First-principles data

1. BaMg2As2 (I4/mmm), elements: As and Mg: DFT-r2SCAN formation energy E_f of the most favorable As–Mg swap defect 4.08 eV